Q: What does r2SCAN+SOC give for Pd3NiSb8 (palladium nickel antimonide) (R-3)?
A: The average DOS within approximately ±0.4 eV of the Fermi level is 0.329 states/eV per atom.